## PdCuZnAl, (110) thin film, ~11 Å thick, outermost Al replaced by Sn
DFT-PBEsol results
WF: 4.5 eV